Simulation summary

Within DFT-PBEsol, nitrogen solute at the Σ5 (210)[001] coincidence-site-lattice symmetric tilt boundary in bcc molybdenum (A = 0.89 nm² per solute) (remark: only its sign in r2SCAN was checked against measurements) is found to have a change in ideal work of separation per segregant atom, Rice-Wang thermodynamic model, segregant remaining at its as-fractured site (negative if embrittling) of -0.39 eV.